With DFT-PBEsol, we obtain for Cu3Mg2CdSb4 [P-42m] (at 6 GPa) a volume of 22.1 Å³ per atom.

With LAK, we obtain for Al3N2As [P3m1] a volume of 14.0 Å³ per atom.

With DFT-r2SCAN, we obtain for HfZrTi2O8 [C2/m] a volume of 11.5 Å³ per atom.

With vdW-DF-C09, we obtain for AgCuIn4 [I422] (+2% uniaxial strain along [001]) a volume of 20.9 Å³ per atom.